Calculations on Ta substituting for Zr (17-fold site) in Zr5CoSb3 [P63/mcm] (1 in 20) with HSE06 yield a N(E) within ~0.4 eV of EF of 0.491 states/eV per atom. With PBEsol, we obtain for Al2In2AsSb3 [C2] a compression modulus of 52 GPa. Calculations on the (110) surface plane of cubic ScAuAgGa [F-43m] (d_slab = 4.6 Å) with r2SCAN+SOC yield a N(E) within ~0.2 eV of EF of 0.471 states/eV per atom. With vdW-DF2, we obtain for orthorhombic WSnS3Te [Imm2] a N(E) within ~0.4 eV of EF of 0.352 states/eV per atom. Calculations on MnCoGa [I4mm] with HSEsol yield a N(E) within ~0.2 eV of EF of 0.200 states/eV per atom, a spin polarization near EF of 19.58 % and a maximum site-projected spin moment of 3.747 Bohr magnetons. Calculations on an isolated sheet of trigonal ZrSn2S6 [P-31m] (layer count 1) with GW (G0W0 from PBE) yield a computed minimum direct band gap of 2.572 eV. With r²SCAN, we obtain for the (110) surface of Zr3GeO [Cmcm] (6.7 Å film) a specific surface energy of 1.87 J/m². With r²SCAN, we obtain for the (0001) surface plane of rhombohedral Mg3Bi2 [R-3c] (d_slab = 8.6 Å) an ionization energy of 4.40 eV. With GW (G0W0 from r2SCAN), we obtain for N incorporated on the O sublattice (N_{O}) (site 8 of 8) in monoclinic ordered AlTa0.5Nb0.5O4 [Cm] (12.5% N doping) a computed largest energy gap near the Fermi level of 2.554 eV and a computed occupied-unoccupied gap of 2.554 eV. When MgTi2O5 (Cmcm) is measured, the band gap is 3.4 eV (pseudobrookite). With HLE16, we obtain for karrooite (MgTi2O5) [Cmcm] a computed largest energy gap near the Fermi level of 2.699 eV and a computed occupied-unoccupied gap of 2.699 eV. With PBEsol, we obtain for tetragonal Pb4CdS5 [I4] an enthalpy of formation of -0.55 eV/atom. With HISS+SOC, we obtain for a (10-10)-oriented slab of BaO (t ≈ 8 Å, outermost Ba atoms replaced with Pb) (remark: doubtful: the step to a band edge, which was taken from another method's bands, may not hold here) an ionization energy of 5.65 eV.